Calculated properties

crystal & space group & theory & result \\
\hline
V2W2Cr & C2/m & DFT-r2SCAN & ρλ figure of merit along the worst transport axis 11.2 ×10⁻¹⁶ Ω m² \\
HfZrRuRh intermetallic & F4̄3m & DFT-r2SCAN & computed E_g^SOC 0.00 eV \\
rhombohedral sodium hexafluoroarsenate(V) & R3̄ & DFT-r2SCAN & hydrostatic pressure coefficient of the energy gap 13.0 meV/GPa; computed V(dE_g/dV) -0.14 eV; computed volume deformation potential of the minimum direct band gap -0.88 eV; bulk modulus of elasticity 10.7 GPa \\
V4AlC2As & P-6m2 & DFT-r2SCAN & n(As 4s) per atom summed over filled states 1.6; As 4s-band center vs. E_F (occupied states) -12.26 eV; n(As 4p) per atom summed over filled states 3.6; As 4p-band center vs. E_F (occupied states) -4.64 eV \\
C₁₂H₁₈CdN₁₀O₁₀P₂ & P1̄ & r2SCAN with spin–orbit coupling & hole-band spin splitting 0.00 meV; coefficient α of the SOC-induced valence-band spin splitting 0.00 eV Å; spin splitting Δ_CB 0.00 meV; k-linear conduction-band spin-splitting coefficient 0.00 eV Å \\
Mg14MnAl & P-6m2 & DFT-r2SCAN & plasma energy 4.77 eV; Fermi velocity v_F (rms) 7.17 ×10⁵ m/s; bulk resistivity × electron mean free path 16.6 ×10⁻¹⁶ Ω m²; lowest Drude plasma frequency 4.40 eV; largest principal plasma frequency 4.94 eV; ρλ product along the best axis 15.3 ×10⁻¹⁶ Ω m² \\
CaZn₄Ga₃ intermetallic & P4/mmm & DFT-r2SCAN & Im ε_inter at ħω = 0.5 eV 67; Im ε_inter at ħω = 0.75 eV 41; Im ε_inter at ħω = 1 eV 30; Im ε_inter at ħω = 1.25 eV 24; Im ε_inter at ħω = 1.5 eV 14; Im ε_inter at ħω = 2 eV 12 \\
cobalt scandium rhodium telluride CoSc₂RhTe₂ & Pm & DFT-r2SCAN & energy above hull (E_hull) 107 meV atom⁻¹; atomization energy per atom 4.77 eV/atom; density ρ 7.22 g cm⁻³; formation energy per atom including spin-orbit coupling -0.966 eV/atom \\
AgCo2Se4 & Fd-3m & DFT-r2SCAN & bulk modulus B 92 GPa \\
La₂FeCo intermetallic & R3m & r2SCAN+rVV10 & elastic modulus c11 61.9 GPa; elastic modulus c12 37.7 GPa; elastic modulus c13 16.6 GPa; elastic modulus c33 46.7 GPa; elastic modulus c44 1.7 GPa; elastic modulus c14 3.3 GPa \\
lanthanum americium oxide LaAmO₄ & R3̄m & DFT-r2SCAN & DOS(E_F) 0.35 per eV per atom \\
Mg3RhIr2Sn3 & P-62m & DFT-r2SCAN & CIE L* 75; CIELAB a* (+ red, − green) 0.00; b* 12; chroma (C*_ab) 12 \\
zirconium rhodium germanide Zr₃Rh₄Ge₄ & Immm & DFT-r2SCAN & Im ε_inter at ħω = 3 eV 15; Im ε_inter at ħω = 5 eV 9.9 \\
AgMnP₂O₈ & P1̄ & DFT-HSE06 & highest Mn on-site moment magnitude within atom-centered spheres 2.59 μ_B; highest Ag on-site moment magnitude within atom-centered spheres 0.38 μ_B; highest O on-site moment magnitude within atom-centered spheres 0.12 μ_B \\
manganese vanadium chloride MnVCl₄ & Imma & r2SCAN+U & site-averaged Mn spin moment (incl. induced contributions) 5 μ_B; site-averaged V spin moment (incl. induced contributions) 3 μ_B \\
NpTl₂Br₂Cl₄ & C2/m & r2SCAN+rVV10 & d_NN(Np–Cl) 2.60 Å; d_NN(Np–Br) 2.76 Å; d_NN(Tl–Cl) 3.28 Å \\
chromium tantalum fluoride CrTa₂F₁₂ & P1̄ & r2SCAN+U+rVV10 & effective density of states in the valence band at 300 K 2e+21 cm⁻³; E(VB) − E(VB−1) in the spin channel of the valence-band maximum 1.05 eV \\
cerium uranium neptunium nitride Ce₂UNpN₆ & P2₁/c & DFT-r2SCAN & plasma energy 0.24 eV; Fermi velocity v_F (rms) 0.57 ×10⁵ m/s; bulk resistivity × electron mean free path 618 ×10⁻¹⁶ Ω m²; lowest Drude plasma frequency 0.20 eV; largest principal plasma frequency 0.27 eV; ρλ product along the best axis 470 ×10⁻¹⁶ Ω m² \\
Mg₇Pd₂Ag intermetallic & P3m1 & DFT-r2SCAN & n(Pd 4d) per atom summed over filled states 9.7; Pd 4d-band center vs. E_F (occupied states) -3.20 eV; n(Ag 4d) per atom summed over filled states 9.9; Ag 4d-band center vs. E_F (occupied states) -5.48 eV \\
KCm2NbO6 & C2/m & DFT-r2SCAN & n(K 3p) per atom summed over filled states 5.9; VBM-referenced center of mass of the occupied K 3p partial DOS -13.26 eV; Cm 6d orbital occupancy per atom 1.1; centre of the filled Cm 6d band with respect to the valence band maximum -3.75 eV; Cm 5f orbital occupancy per atom 7.1; centre of the filled Cm 5f band with respect to the valence band maximum -1.33 eV \\
magnesium zinc oxide Mg₃ZnO₄ & Pm3̄m & DFT-r2SCAN & mean Bader atomic volume of magnesium 4.5 Å3; mean Bader atomic volume of zinc 8.4 Å3; mean Bader atomic volume of oxygen 13.4 Å3 \\
rubidium potassium gold arsenide RbK₃Au₂As₂ & Pm & r2SCAN+rVV10 & d_NN(Au–As) 2.50 Å; d_NN(K–As) 3.33 Å; d_NN(Rb–K) 3.42 Å \\
barium nickel iridium silicide BaNiIrSi₂ & I4̄m2 & DFT-r2SCAN & formation energy -0.69 eV/atom \\
Ca₄Mg₃ intermetallic & P6/mmm & DFT-r2SCAN & CIE L* 91; CIELAB a* (+ red, − green) 2; b* 6; chroma (C*_ab) 6 \\
Ba3Sr6Ca2 & C2/m & DFT-r2SCAN & average Ba Bader charge 0.12 e; average Sr Bader charge 0.14 e; average Ca Bader charge -0.61 e \\
sodium rhodium fluoride Na₂RhF₈ & C2/m & DFT-r2SCAN & computed min. direct gap 0.52 eV \\
Co5NiPt2 & Pbam & DFT-r2SCAN & DOS(E_F) 0.86 per eV per atom \\
NaV2O5 & Pmmn & r2SCAN+U & E(VB) − E(VB−1) in the spin channel of the valence-band maximum 0.00 eV \\
barium calcium copper arsenide BaCaCu₂As₂ & P3̄m1 & DFT-r2SCAN & d_NN(Cu–As) 2.45 Å; d_NN(Ca–Cu) 3.10 Å; d_NN(Ba–As) 3.39 Å \\
calcium gold indium nitride Ca₄AuInN₂ & Amm2 & DFT-r2SCAN & atomic volume 20.9 Å³ per atom \\
RhPd2Cu5 & I4/mmm & DFT-r2SCAN & DOS(E_F) 0.61 per eV per atom \\
SnIr₂RhMg₂Y₃ & Amm2 & DFT-r2SCAN & Im ε_inter at ħω = 0.5 eV 78; Im ε_inter at ħω = 0.75 eV 44; Im ε_inter at ħω = 1 eV 35; Im ε_inter at ħω = 1.25 eV 25; Im ε_inter at ħω = 1.5 eV 26; Im ε_inter at ħω = 2 eV 17 \\